rVV10 predicts that the Bi_Se defect (site 4 of 4) in tin platinum selenide SnPtSe4 [P-3m1] (1 out of 24) has an average DOS within approximately ±0.4 eV of the Fermi level of 0.318 states/eV per atom.